Crystal; Symmetry; System; Theory; Bond length H-Y (at the defect) [Å]
alpha-SnO; P4/nmm, no. 129; H-Y pair (H_i–Y_Sn), charge state 0, C_4v symmetry; RPBE at r²SCAN's lattice; 2.064